DFT results

r2SCAN-D4/SMD//B3LYP-D4 gives the aqueous Si(OH)2F-OSi(OH)3 + HCl reaction (Si–O cleavage, SiO2 cluster model) (associative mechanism, 3 additional explicit waters, preformed etchant complex at 1 mol/L) (remark: this method missed its lab check) an effective activation Gibbs energy at 25 °C (maximum rise above the lowest preceding minimum, reactants included) of 91.4 kJ mol⁻¹ and a decadic logarithm of the Eyring–Polanyi rate per bond in s⁻¹ at 25 °C with the pre-formed etchant complex at 1 mol dm⁻³ of -3.2.
r2SCAN-D4/SMD//B3LYP-D4 predicts that the Si(NHSiH3)(OSiH3)(OH)-NHSiH3 + F⁻ reaction in water (Si–N cleavage, silicon oxynitride cluster model) (with 3 extra explicit water molecules and 1 M etchant, via an associative route other than the lowest route identified) (remark: this method missed its lab check; ωB97M-V's Si-N barriers are far below those from measured etch rates) has an effective activation Gibbs energy at 25 °C (maximum rise above the lowest preceding minimum, reactants included) of 53.8 kJ mol⁻¹.
ωB97M-V/C-PCM//B3LYP-D4 gives the aqueous cleavage of the Ge-H bond of Ge(SiH3)2(OH)-H (a cluster model of SiGe) by F⁻ (3 further explicit waters, etchant at 1 mol/L, associative path) (remark: this method missed its lab check; ωB97M-V's barriers for Ge and SiGe are far above those from measured etch rates) an effective activation Gibbs energy at 25 °C (maximum rise above the lowest preceding minimum, reactants included) of 134.5 kJ mol⁻¹ and a log10 of the reaction rate per bond in 1/s from the Eyring equation at 25 °C with 1 M etchant of -10.8.
ωB97M-V/SMD//B3LYP-D4 predicts that the aqueous cleavage of the Ge-Si bond of GeH2(SiH3)-SiH3 (a cluster model of SiGe) by water (3 further explicit waters, in pure water, an alternative to the lowest path found, direct path with no adduct) (remark: this method missed its lab check; ωB97M-V's barriers for Ge and SiGe are far above those from measured etch rates) has an effective activation Gibbs energy at 25 °C (maximum rise above the lowest preceding minimum, reactants included) of 195.6 kJ mol⁻¹.
LC-ωPBE-D3(BJ)/SMD//B3LYP-D4 gives Si-Si bond breaking by HF in the presence of H3O⁺ in water for silicon modeled as a Si(SiH3)2(OH)-SiH3 cluster (3 more explicit waters, c(etchant) = 1 mol/L, etchant preassembled, direct reaction with no adduct, alternative to the lowest route found) (remark: this method missed its lab check; a structure keeps a stray imaginary mode) an effective activation Gibbs energy at 25 °C (maximum rise above the lowest preceding minimum, reactants included) of 146.4 kJ mol⁻¹.
ωB97M-V/C-PCM//B3LYP-D4 predicts that the aqueous-phase HF attack that cleaves the Hf–O bond of the Hf-silicate model cluster Hf(OH)3-OSi(OH)3 (3 addl. explicit H2O, 1 M etchant, alt. path (not lowest found), ligand association at the metal first) (remark: this method missed its lab check; the metal has fewer neighbors than in many solids, so may react far more easily than its film; the metal may hold too few waters; ωB97M-V's barriers on metals are below measured ones; forms with a further bridge, which can be much lower, were left out) has an effective activation Gibbs energy at 25 °C (maximum rise above the lowest preceding minimum, reactants included) of 74.7 kJ mol⁻¹.
ωB97M-V/SMD//B3LYP-D4 predicts that aqueous Si–H hydrolysis on silicon with H3PO4 as promoter (cluster model: Si(SiH3)3-H) (1 M etchant, +3 explicit H2O, direct reaction, no adduct formed) (remark: this method missed its lab check) has an effective activation Gibbs energy at 25 °C (maximum rise above the lowest preceding minimum, reactants included) of 148.3 kJ mol⁻¹, a log10 of the reaction rate per bond in 1/s from the Eyring equation at 25 °C with 1 M etchant of -13.2 and a log_10 of the per-bond second-order Eyring rate constant (M⁻¹ s⁻¹) at 25 °C in the dilute limit of -13.2.
ωB97M-V/C-PCM//B3LYP-D4 predicts that the aqueous cleavage of the Ti-N bond of Ti(OH)3-NHTi(OH)3 (a cluster model of the oxidised surface of a nitride of Ti) by NH2OH (by its O) (3 additional explicit water molecules, 1 M etchant, pathway in which the metal first binds the incoming group) (remark: this method missed its lab check; rough, as its top isn't a saddle; the metal has fewer neighbors than in many solids, so may react far more easily than its film; the metal may hold too few waters; ωB97M-V's barriers on metals are below measured ones; forms with a further bridge, which can be much lower, were left out) has an effective activation Gibbs energy at 25 °C (maximum rise above the lowest preceding minimum, reactants included) of 33.2 kJ mol⁻¹ and a log10 of the reaction rate per bond in 1/s from the Eyring equation at 25 °C with 1 M etchant of 7.0.
PBE0-D3(BJ)/SMD//B3LYP-D4 gives the aqueous cleavage of the Ge-Si bond of Ge(OSiH3)2(SiH3)-SiH3 (a cluster model of SiGe under its native oxide) by water (pure water, 3 explicit water molecules added, direct reaction, no adduct formed) (remark: this method missed its lab check; ωB97M-V's barriers for Ge and SiGe are far above those from measured etch rates) an effective activation Gibbs energy at 25 °C (maximum rise above the lowest preceding minimum, reactants included) of 150.5 kJ mol⁻¹ and a lg(k/s⁻¹) per bond from Eyring theory in pure H2O at 25 °C of -13.6.
r2SCAN-D4/SMD//B3LYP-D4 predicts that the aqueous cleavage of the Si-H bond of SiH(SiH3)2-H (a cluster model of silicon) by F⁻ with NH4⁺ (associative mechanism, 3 additional explicit waters, preformed etchant complex at 1 mol/L) (remark: this method missed its lab check) has an effective activation Gibbs energy at 25 °C (maximum rise above the lowest preceding minimum, reactants included) of 88.1 kJ mol⁻¹ and a decadic logarithm of the Eyring–Polanyi rate per bond in s⁻¹ at 25 °C with the pre-formed etchant complex at 1 mol dm⁻³ of -2.6.
LC-ωPBE-D3(BJ)/SMD//B3LYP-D4 gives HF2⁻-mediated Si–O bond scission in the SiO2 model cluster Si(OSiH3)2F-OSiH3 in water (3 extra explicit H2O, [etchant] = 1 M, associative pathway) (remark: this method missed its lab check; B3LYP-D4 and ωB97M-V disagree, so the saddle may be misplaced) an effective activation Gibbs energy at 25 °C (maximum rise above the lowest preceding minimum, reactants included) of 55.0 kJ mol⁻¹ and a log10 of the reaction rate per bond in 1/s from the Eyring equation at 25 °C with 1 M etchant of 3.2.
PBE0-D3(BJ)/SMD//B3LYP-D4 gives the aqueous cleavage of the Si-H bond of Si(GeH3)3-H (a cluster model of SiGe) by HF2⁻ (3 further explicit waters, etchant at 1 mol/L, associative path) (remark: this method missed its lab check) an effective activation Gibbs energy at 25 °C (maximum rise above the lowest preceding minimum, reactants included) of 93.7 kJ mol⁻¹ and a log10 of the reaction rate per bond in 1/s from the Eyring equation at 25 °C with 1 M etchant of -3.6.
r2SCAN-D4/SMD//B3LYP-D4 predicts that acidic Si–N hydrolysis (cluster: Si(OH)3-NHSi(CH3)3, model for: SiCN, etchant: aq. H3O⁺) (3 extra explicit H2O, [etchant] = 1 M, associative pathway) (remark: this method missed its lab check; ωB97M-V's Si-N barriers are far below those from measured etch rates) has an effective activation Gibbs energy at 25 °C (maximum rise above the lowest preceding minimum, reactants included) of 32.5 kJ mol⁻¹ and a log10 of the reaction rate per bond in 1/s from the Eyring equation at 25 °C with 1 M etchant of 7.1.
ωB97M-V/SMD//B3LYP-D4 gives the aqueous cleavage of the Si-O bond of SiF-O at a corner of the cage Si4O6, whose other corners bear H (a cluster model of SiO2) by OH⁻ (3 further explicit waters, etchant at 1 mol/L, associative path) (remark: this method missed its lab check) an effective activation Gibbs energy at 25 °C (maximum rise above the lowest preceding minimum, reactants included) of 38.7 kJ mol⁻¹, a log10 of the reaction rate per bond in 1/s from the Eyring equation at 25 °C with 1 M etchant of 6.0 and a log_10 of the per-bond second-order Eyring rate constant (M⁻¹ s⁻¹) at 25 °C in the dilute limit of 6.0.
ωB97M-V/C-PCM//B3LYP-D4 gives the aqueous etching reaction in which HF acts with HCl to split the Si–N bond of Si(NHSiH3)2(OH)-NHSiH3 (a model cluster for Si3N4) (explicit solvation by 3 extra waters, 1 molar etchant in preassociated form, associative channel, distinct from the lowest channel identified) (remark: this method missed its lab check; ωB97M-V's Si-N barriers are far below those from measured etch rates) an effective activation Gibbs energy at 25 °C (maximum rise above the lowest preceding minimum, reactants included) of 29.6 kJ mol⁻¹.
r2SCAN-D4/SMD//B3LYP-D4 predicts that the aqueous cleavage of the Si-O bond of Si(CH3)3-OSiH3 (a cluster model of a low-k organosilicate) by water (helped by H2SO4) (3 further explicit waters, etchant at 1 mol/L, its parts already together, associative path) (remark: this method missed its lab check) has an effective activation Gibbs energy at 25 °C (maximum rise above the lowest preceding minimum, reactants included) of 95.7 kJ mol⁻¹ and a decadic logarithm of the Eyring–Polanyi rate per bond in s⁻¹ at 25 °C with the pre-formed etchant complex at 1 mol dm⁻³ of -4.0.
DLPNO-CCSD(T)/CBS//B3LYP-D4 plus ωB97M-V/SMD solvation gives the aqueous cleavage of the Si-C bond of Si(OH)F2-CH3 (a cluster model of a low-k organosilicate) by HF (3 further explicit waters, etchant at 1 mol/L, associative path) (remark: this method missed its lab check) an effective activation Gibbs energy at 25 °C (maximum rise above the lowest preceding minimum, reactants included) of 156.2 kJ mol⁻¹ and a log10 of the reaction rate per bond in 1/s from the Eyring equation at 25 °C with 1 M etchant of -14.6.
ωB97M-V/C-PCM//B3LYP-D4 gives aqueous Ge-Si scission with F⁻ as the etching species (GeH3-SiH3 cluster for SiGe) (adduct-free direct alternative to the lowest reaction path identified, at 1 M etchant with 3 more explicit waters) (remark: this method missed its lab check; ωB97M-V's barriers for Ge and SiGe are far above those from measured etch rates) an effective activation Gibbs energy at 25 °C (maximum rise above the lowest preceding minimum, reactants included) of 179.2 kJ mol⁻¹.
LC-ωPBE-D3(BJ)/SMD//B3LYP-D4 predicts that the aqueous cleavage of the Hf-O bond of Hf(OH)3-OZr(OH)3 (a cluster model of doped or mixed HfO2) by HF2⁻ (3 additional explicit water molecules, 1 M etchant, pathway in which the metal first binds the incoming group) (remark: this method missed its lab check; the metal has fewer neighbors than in many solids, so may react far more easily than its film; the metal may hold too few waters; ωB97M-V's barriers on metals are below measured ones; forms with a further bridge, which can be much lower, were left out) has an effective activation Gibbs energy at 25 °C (maximum rise above the lowest preceding minimum, reactants included) of 56.9 kJ mol⁻¹ and a log10 of the reaction rate per bond in 1/s from the Eyring equation at 25 °C with 1 M etchant of 2.8.
ωB97M-V/SMD//B3LYP-D4 predicts that aqueous Si-O scission with F⁻ as the etching species (SiF3-OSi(OSiH3)3 cluster for SiO2) (with 3 extra explicit water molecules and 1 M etchant, via an associative route other than the lowest route identified) (remark: this method missed its lab check; rough, as a constrained structure stands in for a saddle) has an effective activation Gibbs energy at 25 °C (maximum rise above the lowest preceding minimum, reactants included) of 40.1 kJ mol⁻¹.
DLPNO-CCSD(T)/CBS//B3LYP-D4 plus ωB97M-V/SMD solvation predicts that the oxidation of the Si–H bond in the silicon cluster model SiH(SiH3)2–H by aqueous Cl2 (etchant conc. 1 M, single-step oxidation, 3 added explicit H₂O) (remark: this method missed its lab check) has an effective activation Gibbs energy at 25 °C (maximum rise above the lowest preceding minimum, reactants included) of 54.4 kJ mol⁻¹ and a log10 of the reaction rate per bond in 1/s from the Eyring equation at 25 °C with 1 M etchant of 3.3.
LC-ωPBE-D3(BJ)/SMD//B3LYP-D4 gives HF-assisted hydrolysis of the Si–O bond in the SiO2 cluster model Si(OSiH3)F2-OSiH3 in aqueous solution (explicit solvation by 3 further H2O, 1 mol/L etchant, second pathway other than the lowest identified, proceeding associatively) (remark: this method missed its lab check) an effective activation Gibbs energy at 25 °C (maximum rise above the lowest preceding minimum, reactants included) of 64.0 kJ mol⁻¹.
r2SCAN-D4/SMD//B3LYP-D4 predicts that the aqueous cleavage of the Si-N bond of Si(NH2)F2-N(SiH3)2 (a cluster model of silicon nitride) by water (helped by H3PO4) (3 further explicit waters, etchant at 1 mol/L, associative path) (remark: this method missed its lab check; probably overstates the barrier, as another protonated group would leave first; ωB97M-V's Si-N barriers are far below those from measured etch rates) has an effective activation Gibbs energy at 25 °C (maximum rise above the lowest preceding minimum, reactants and off-path minima included) of 52.7 kJ mol⁻¹ and a log10 of the reaction rate per bond in 1/s from the Eyring equation at 25 °C with 1 M etchant of 3.6.
PBE0-D3(BJ)/SMD//B3LYP-D4 gives the wet-etch step in which aqueous H3O⁺ hydrolyzes the Si-C bond of a Si(OH)3-CH2SiH3 cluster representing SiC or SiCO (1 further explicit water, etchant at 1 mol/L, dissociative path) (remark: this method missed its lab check; with so few waters the separated reactants lie too high, so the etchant seems too reactive) an effective activation Gibbs energy at 25 °C (maximum rise above the lowest preceding minimum, reactants included) of 143.2 kJ mol⁻¹ and a log10 of the reaction rate per bond in 1/s from the Eyring equation at 25 °C with 1 M etchant of -12.3.